When monoclinic LiCuMgCrO4 (space group P2/m) is calculated with LDA+U, by the generalised Bloch theorem, the GBT spin-spiral energy gain ΔE vs. the lowest collinear state is 0.3 meV per magnetic atom. When FeRu4Al3 (space group P4/mmm) is calculated with LDA, by the generalised Bloch theorem, the GBT spin-spiral energy gain ΔE vs. the lowest collinear state is 0.0 meV per magnetic atom. We ran LDA, by the generalised Bloch theorem on orthorhombic Y2MnNi2Ge5 (space group Ibam) and found that its GBT spin-spiral energy gain ΔE vs. the lowest collinear state is 0.0 meV per magnetic atom. When tetragonal VO2 (space group I41/amd) is calculated with LDA+U, by the generalised Bloch theorem, the GBT spin-spiral energy gain ΔE vs. the lowest collinear state is 0.0 meV per magnetic atom. We ran LDA+U, by the generalised Bloch theorem on orthorhombic LiMnP (space group Pbam) and found that its GBT spin-spiral energy gain ΔE vs. the lowest collinear state is 3.1 meV per magnetic atom. We ran LDA+U, by the generalised Bloch theorem on MnFeF5 (space group C2/c) and found that its GBT spin-spiral energy gain ΔE vs. the lowest collinear state is 2.6 meV per magnetic atom and its real-space period of the spiral magnetic order using the generalised Bloch theorem is 12 Å. We ran LDA+U, by the generalised Bloch theorem on orthorhombic Ca4NiO5 (space group Pmma) and found that its GBT spin-spiral energy gain ΔE vs. the lowest collinear state is 0.6 meV per magnetic atom. We ran LDA, by the generalised Bloch theorem on ThMn3Au2 (space group P6/mmm) and found that its GBT spin-spiral energy gain ΔE vs. the lowest collinear state is 0.0 meV per magnetic atom.